Computed values

orthorhombic AlCoBeO4 [Pnma], (011) face, spin polarisation off; DFT-r2SCAN (remark: may be polar); surface energy: 2.25 J m⁻²
hexagonal MoSc3Y3Sb2 [P-62m], (21-30) face; DFT-r2SCAN; surface energy: 1.11 J m⁻²
Ca3Ge2 [R-3], (10-10) surface; DFT-r2SCAN; surface energy: 0.74 J m⁻²
rhombohedral CoFe3Zr2 [R-3m], (11-23) face; DFT-r2SCAN; surface energy: 2.33 J m⁻²
monoclinic GaBe2PN4 [Pc], (230) face; DFT-r2SCAN (remark: may be polar); surface energy: 1.87 J m⁻²
monoclinic Li2H4TeO6 [C2/m], (021) face; r2SCAN+rVV10 (remark: perhaps lowered by a distortion); surface energy: 0.42 J m⁻²
cubic Al4Zn3Ba4Si16 [P-43n], (211) face; DFT-r2SCAN (remark: perhaps lowered by a distortion); surface energy: 0.86 J m⁻²
cubic Ir2TaLi [Fm-3m], (221) face; DFT-r2SCAN; surface energy: 2.82 J m⁻²
monoclinic PbBaS2 [P2_1/c], (001) face; DFT-r2SCAN; surface energy: 0.31 J m⁻²
rhombohedral Ga4ZnAs4S [R3m], (11-20) face; DFT-r2SCAN; surface energy: 0.67 J m⁻²
cubic Rh9As8 [Fm-3m], (111) face; r2SCAN+rVV10; surface energy: 0.92 J m⁻²
rhombohedral Sn7Mg2As2Te8 [R-3m], (0001) face; DFT-r2SCAN; surface energy: 0.08 J m⁻²